DFT results

Crystal, Space group, System, Functional, Result
Zr4PtZn, C2/m, -, PW91, density of states within about 0.2 eV of the Fermi level 0.707 states/eV per atom
NbBPb2, R3m, -, WC, density of states within about 0.2 eV of the Fermi level 0.512 states/eV per atom; mean Fermi velocity 4.796 10⁵ m/s
TiAl3-type Pd3V, -, -, DFT-r2SCAN, density of states within about 0.2 eV of the Fermi level 0.797 states/eV per atom; mean Fermi velocity 3.387 10⁵ m/s; spin polarisation near the Fermi level 43.54 %; largest spin moment on one atom 1.401 μB
D022 titanium trialuminide, -, uniaxially strained by -2.4% along [110], WC, density of states within about 0.2 eV of the Fermi level 0.415 states/eV per atom; mean Fermi velocity 4.793 10⁵ m/s
WZrSi2, Pmmm, -, DFT-PBEsol, density of states within about 0.2 eV of the Fermi level 0.554 states/eV per atom; mean Fermi velocity 5.428 10⁵ m/s
MoTaSTe3, P3m1, -, r2SCAN+rVV10, density of states within about 0.2 eV of the Fermi level 0.572 states/eV per atom
ZnGePAs, P3m1, in the ZnPbPAs lattice, PBEsol+D3(BJ), density of states within about 0.2 eV of the Fermi level 0.110 states/eV per atom
SnNbS2Se2, P3m1, "under biaxial strain of +1.6% in the (0001) plane, other dimensions fixed", rev-vdW-DF2, "density of states within about 0.2 eV of the Fermi level 0.457 states/eV per atom; energy relative to the unstrained cell 5.436 meV/atom; mean in-plane stress, positive in tension 2.372 GPa"